Calculated properties

Task: estimate the r2SCAN meta-GGA result for FeCo2Pt [C2/m].
Answer: density of states within about 0.2 eV of the Fermi level 0.821 states/eV per atom, mean Fermi velocity 3.387 10⁵ m/s, spin polarisation near the Fermi level -67.75 % and largest spin moment on one atom 2.910 μB

Q: What does DFT (PBEsol) give for MgRuN2 [R3m]?
A: The mean Fermi velocity is 1.812 10⁵ m/s.

Task: estimate the r2SCAN meta-GGA result for Al2PO5 [P-1].
Answer: mean electron effective mass 1.46 electron masses

Q: What does SCAN give for ordered Ge0.375Si0.625 [Cm]?
A: The hole mass (harmonic mean over directions) is 0.181 m_e.